Relaxed structures from a DFT study of Hf(cyclo[CCHCHCHCH])Cp adsorbed on Hf/N-terminated HfN(100)

They can include metastable forms and reference structures, such as a clean host or a free molecule. Learned potentials proposed many of the starting structures, and made any amorphous part.

A slab (C10H9Hf61N60), relaxed in rev-vdW-DF2 with the first 60 atoms held:
140
Lattice="13.205 0 0 -6.2141 11.6514 0 0 0 25" pbc="T T F"
N 0.01 0 6
Hf 8.166 0.388 6
N 3.117 0.777 6
Hf 11.273 1.165 6
N 6.224 1.554 6
Hf 1.175 1.942 6
N 9.331 2.33 6
Hf 4.282 2.719 6
N -0.767 3.107 6
Hf 7.389 3.495 6
N 2.34 3.884 6
Hf 10.496 4.272 6
N 5.447 4.661 6
Hf 0.398 5.049 6
N 8.554 5.437 6
Hf 3.505 5.826 6
N -1.544 6.214 6
Hf 6.613 6.603 6
N 1.563 6.991 6
Hf -3.485 7.379 6
N 4.671 7.768 6
Hf -0.378 8.156 6
N 7.778 8.544 6
Hf 2.729 8.933 6
N -2.32 9.321 6
Hf 5.836 9.71 6
N 0.787 10.098 6
Hf -4.262 10.486 6
N 3.894 10.875 6
Hf -1.155 11.263 6
Hf 0.01 0 8.265
N 8.166 0.388 8.265
Hf 3.117 0.777 8.265
N 11.273 1.165 8.265
Hf 6.224 1.554 8.265
N 1.175 1.942 8.265
Hf 9.331 2.33 8.265
N 4.282 2.719 8.265
Hf -0.767 3.107 8.265
N 7.389 3.495 8.265
Hf 2.34 3.884 8.265
N 10.496 4.272 8.265
Hf 5.447 4.661 8.265
N 0.398 5.049 8.265
Hf 8.554 5.437 8.265
N 3.505 5.826 8.265
Hf -1.544 6.214 8.265
N 6.613 6.603 8.265
Hf 1.563 6.991 8.265
N -3.485 7.379 8.265
Hf 4.671 7.768 8.265
N -0.378 8.156 8.265
Hf 7.778 8.544 8.265
N 2.729 8.933 8.265
Hf -2.32 9.321 8.265
N 5.836 9.71 8.265
Hf 0.787 10.098 8.265
N -4.262 10.486 8.265
Hf 3.894 10.875 8.265
N -1.155 11.263 8.265
Hf 11.253 1.162 10.53
Hf 1.173 1.946 10.523
Hf 4.301 2.707 10.516
Hf 7.392 3.468 10.524
Hf 10.491 4.262 10.538
Hf 0.392 5.052 10.522
Hf 3.501 5.825 10.524
Hf 6.618 6.601 10.522
Hf -3.48 7.375 10.525
Hf -0.372 8.165 10.538
Hf 2.721 8.951 10.529
Hf 5.82 9.719 10.534
Hf -4.259 10.481 10.522
N 3.883 10.881 10.55
Hf -1.131 11.273 10.525
N 0.009 0.001 10.56
Hf 8.16 0.391 10.647
N 3.121 0.775 10.566
N 6.227 1.551 10.551
N 9.327 2.325 10.604
N -0.771 3.104 10.567
N 2.343 3.882 10.569
N 5.45 4.657 10.566
N 8.552 5.428 10.569
N -1.544 6.214 10.57
N 1.564 6.996 10.567
N 4.668 7.768 10.559
N 7.775 8.545 10.569
N -2.314 9.327 10.569
N 0.789 10.104 10.603
Hf 0.025 0.007 12.7
Hf 3.106 0.774 12.706
Hf -0.751 3.112 12.718
Hf 2.339 3.884 12.71
Hf 5.444 4.67 12.707
Hf 8.554 5.454 12.715
Hf -1.543 6.213 12.718
Hf 1.566 6.973 12.716
Hf 4.671 7.749 12.699
Hf 7.78 8.542 12.715
Hf -2.336 9.313 12.716
N 11.303 1.172 12.819
Hf 9.368 2.376 12.837
N 4.253 2.735 12.788
N 7.388 3.522 12.801
N 2.735 8.903 12.815
N 5.859 9.694 12.823
Hf 0.76 10.044 12.837
Hf 3.927 10.855 12.772
N -1.181 11.252 12.803
Hf 6.174 1.582 12.877
N 1.179 1.944 12.858
N 10.502 4.28 12.871
N 0.398 5.049 12.855
N 3.504 5.82 12.858
N 6.615 6.6 12.854
N -3.487 7.379 12.857
N -0.384 8.146 12.87
N -4.26 10.484 12.854
N 8.171 0.384 12.957
H 4.902 10.248 14.708
C 6.197 1.591 15.094
Hf 8.19 0.363 15.193
C 4.094 10.716 15.294
H 7.486 3.373 15.605
H 2.785 8.924 15.72
H -1.018 11.297 15.653
H 11.282 1.027 15.847
C 5.859 0.462 15.932
C 7.06 2.418 15.907
C 3.127 9.913 16.012
C 10.552 0.257 16.078
C 9.771 0.159 17.243
C 6.48 0.614 17.197
C 7.222 1.819 17.181
C 2.814 10.595 17.2
H 9.723 0.899 18.036
H 7.803 2.219 18.01
H 2.108 10.259 17.954
H 0.181 11.584 18.042

A slab (C10H9Hf61N60), relaxed in rev-vdW-DF2 with the first 60 atoms held:
140
Lattice="13.205 0 0 -6.2141 11.6514 0 0 0 25" pbc="T T F"
N 0.01 0 6
Hf 8.166 0.388 6
N 3.117 0.777 6
Hf 11.273 1.165 6
N 6.224 1.554 6
Hf 1.175 1.942 6
N 9.331 2.33 6
Hf 4.282 2.719 6
N -0.767 3.107 6
Hf 7.389 3.495 6
N 2.34 3.884 6
Hf 10.496 4.272 6
N 5.447 4.661 6
Hf 0.398 5.049 6
N 8.554 5.437 6
Hf 3.505 5.826 6
N -1.544 6.214 6
Hf 6.613 6.603 6
N 1.563 6.991 6
Hf -3.485 7.379 6
N 4.671 7.768 6
Hf -0.378 8.156 6
N 7.778 8.544 6
Hf 2.729 8.933 6
N -2.32 9.321 6
Hf 5.836 9.71 6
N 0.787 10.098 6
Hf -4.262 10.486 6
N 3.894 10.875 6
Hf -1.155 11.263 6
Hf 0.01 0 8.265
N 8.166 0.388 8.265
Hf 3.117 0.777 8.265
N 11.273 1.165 8.265
Hf 6.224 1.554 8.265
N 1.175 1.942 8.265
Hf 9.331 2.33 8.265
N 4.282 2.719 8.265
Hf -0.767 3.107 8.265
N 7.389 3.495 8.265
Hf 2.34 3.884 8.265
N 10.496 4.272 8.265
Hf 5.447 4.661 8.265
N 0.398 5.049 8.265
Hf 8.554 5.437 8.265
N 3.505 5.826 8.265
Hf -1.544 6.214 8.265
N 6.613 6.603 8.265
Hf 1.563 6.991 8.265
N -3.485 7.379 8.265
Hf 4.671 7.768 8.265
N -0.378 8.156 8.265
Hf 7.778 8.544 8.265
N 2.729 8.933 8.265
Hf -2.32 9.321 8.265
N 5.836 9.71 8.265
Hf 0.787 10.098 8.265
N -4.262 10.486 8.265
Hf 3.894 10.875 8.265
N -1.155 11.263 8.265
Hf 11.253 1.163 10.53
Hf 1.174 1.946 10.523
Hf 4.301 2.708 10.516
Hf 7.392 3.469 10.525
Hf 10.491 4.262 10.538
Hf 0.392 5.053 10.522
Hf 3.501 5.825 10.523
Hf 6.618 6.602 10.522
Hf -3.48 7.376 10.525
Hf -0.372 8.165 10.538
Hf 2.722 8.951 10.53
Hf 5.82 9.719 10.534
Hf -4.259 10.482 10.522
N 3.883 10.881 10.55
Hf -1.13 11.274 10.524
N 0.009 0.002 10.559
Hf 8.16 0.392 10.647
N 3.122 0.775 10.566
N 6.228 1.552 10.551
N 9.327 2.325 10.604
N -0.771 3.104 10.567
N 2.343 3.882 10.569
N 5.45 4.657 10.566
N 8.552 5.428 10.569
N -1.544 6.214 10.57
N 1.564 6.996 10.567
N 4.669 7.768 10.559
N 7.776 8.546 10.569
N -2.313 9.328 10.569
N 0.79 10.104 10.604
Hf 0.026 0.008 12.699
Hf 3.106 0.775 12.707
Hf -0.75 3.113 12.717
Hf 2.339 3.884 12.71
Hf 5.444 4.671 12.706
Hf 8.553 5.454 12.715
Hf -1.543 6.214 12.718
Hf 1.567 6.974 12.717
Hf 4.671 7.75 12.7
Hf 7.78 8.543 12.715
Hf -2.335 9.314 12.715
N 11.302 1.173 12.816
Hf 9.366 2.378 12.838
N 4.253 2.736 12.788
N 7.388 3.523 12.803
N 2.736 8.903 12.819
N 5.86 9.695 12.823
Hf 0.763 10.044 12.837
Hf 3.927 10.854 12.771
N -1.179 11.251 12.801
Hf 6.175 1.583 12.877
N 1.179 1.945 12.858
N 10.502 4.281 12.87
N 0.398 5.049 12.855
N 3.505 5.821 12.858
N 6.615 6.601 12.854
N -3.487 7.38 12.857
N -0.384 8.147 12.87
N -4.259 10.485 12.854
N 8.171 0.385 12.957
H 4.913 10.267 14.708
C 6.182 1.569 15.094
Hf 8.196 0.375 15.194
C 4.119 10.757 15.296
H 7.44 3.361 15.645
H -1.007 11.251 15.614
H 11.303 1.095 15.743
H 2.836 8.973 15.825
C 5.854 0.422 15.911
C 7.026 2.396 15.928
C 10.587 0.329 16.024
C 3.174 9.977 16.067
C 9.831 0.276 17.209
C 6.462 0.562 17.184
C 7.183 1.78 17.195
C 2.888 10.703 17.236
H 9.795 1.051 17.969
H 7.749 2.175 18.037
H 2.207 10.393 18.022
H 0.165 11.516 18.016

A slab (C10H9Hf61N60), relaxed in rev-vdW-DF2 with the first 60 atoms held:
140
Lattice="13.205 0 0 -6.2141 11.6514 0 0 0 25" pbc="T T F"
N 0.01 0 6
Hf 8.166 0.388 6
N 3.117 0.777 6
Hf 11.273 1.165 6
N 6.224 1.554 6
Hf 1.175 1.942 6
N 9.331 2.33 6
Hf 4.282 2.719 6
N -0.767 3.107 6
Hf 7.389 3.495 6
N 2.34 3.884 6
Hf 10.496 4.272 6
N 5.447 4.661 6
Hf 0.398 5.049 6
N 8.554 5.437 6
Hf 3.505 5.826 6
N -1.544 6.214 6
Hf 6.613 6.603 6
N 1.563 6.991 6
Hf -3.485 7.379 6
N 4.671 7.768 6
Hf -0.378 8.156 6
N 7.778 8.544 6
Hf 2.729 8.933 6
N -2.32 9.321 6
Hf 5.836 9.71 6
N 0.787 10.098 6
Hf -4.262 10.486 6
N 3.894 10.875 6
Hf -1.155 11.263 6
Hf 0.01 0 8.265
N 8.166 0.388 8.265
Hf 3.117 0.777 8.265
N 11.273 1.165 8.265
Hf 6.224 1.554 8.265
N 1.175 1.942 8.265
Hf 9.331 2.33 8.265
N 4.282 2.719 8.265
Hf -0.767 3.107 8.265
N 7.389 3.495 8.265
Hf 2.34 3.884 8.265
N 10.496 4.272 8.265
Hf 5.447 4.661 8.265
N 0.398 5.049 8.265
Hf 8.554 5.437 8.265
N 3.505 5.826 8.265
Hf -1.544 6.214 8.265
N 6.613 6.603 8.265
Hf 1.563 6.991 8.265
N -3.485 7.379 8.265
Hf 4.671 7.768 8.265
N -0.378 8.156 8.265
Hf 7.778 8.544 8.265
N 2.729 8.933 8.265
Hf -2.32 9.321 8.265
N 5.836 9.71 8.265
Hf 0.787 10.098 8.265
N -4.262 10.486 8.265
Hf 3.894 10.875 8.265
N -1.155 11.263 8.265
Hf 11.262 1.158 10.511
Hf 1.172 1.948 10.531
N 9.33 2.328 10.54
Hf 4.283 2.71 10.534
Hf 7.388 3.482 10.511
Hf 10.489 4.261 10.496
Hf 0.393 5.043 10.532
Hf 3.501 5.821 10.528
Hf 6.619 6.603 10.531
Hf -3.489 7.372 10.532
Hf -0.371 8.168 10.534
Hf 2.727 8.949 10.53
Hf 5.828 9.707 10.534
Hf -4.264 10.481 10.528
Hf -1.14 11.269 10.53
N 0.006 0.002 10.572
Hf 8.17 0.396 10.633
N 3.117 0.77 10.567
N 6.228 1.556 10.581
N -0.774 3.102 10.602
N 2.336 3.883 10.569
N 5.45 4.658 10.572
N 8.553 5.429 10.602
N -1.544 6.214 10.586
N 1.561 6.993 10.573
N 4.665 7.765 10.567
N 7.779 8.54 10.569
N -2.317 9.32 10.573
N 0.792 10.107 10.587
N 3.894 10.879 10.582
Hf 3.1 0.772 12.715
N 11.304 1.146 12.741
N 7.357 3.514 12.74
Hf 2.329 3.876 12.723
N 10.514 4.302 12.688
Hf 5.434 4.677 12.715
Hf -1.548 6.207 12.735
Hf 1.57 6.982 12.715
Hf 4.674 7.75 12.715
Hf 7.776 8.531 12.723
Hf -2.332 9.322 12.715
Hf -6.184 11.648 12.715
N 8.188 0.426 12.816
Hf 6.164 1.591 12.819
Hf 9.363 2.384 12.8
Hf -0.795 3.111 12.789
N 0.39 5.049 12.849
Hf 8.571 5.414 12.789
N -3.482 7.372 12.849
N -0.381 8.151 12.849
N 2.738 8.907 12.823
Hf 0.783 10.092 12.813
Hf 3.955 10.84 12.82
N -1.182 11.259 12.823
N 1.159 1.94 12.875
N 4.262 2.728 12.877
N 3.497 5.823 12.861
N 6.618 6.588 12.875
N 5.853 9.696 12.877
N -4.261 10.477 12.861
Hf 8.255 0.543 14.945
C 9.443 2.522 15.142
H 0.328 9.324 15.068
C 10.879 2.697 15.333
C 8.924 3.872 15.332
H 11.586 1.865 15.386
H 7.857 4.106 15.384
C 0.809 10.14 15.631
C -2.026 4.037 15.679
C 9.965 4.766 15.678
H -1.049 4.417 15.982
H 9.842 5.807 15.981
H 2.853 9.294 16.049
H -0.912 11.538 16.018
C 2.103 10.053 16.248
C 0.11 11.24 16.232
C 7.179 0.159 17.208
C 2.185 11.083 17.219
H 6.953 1.03 17.82
H 3.051 11.302 17.84
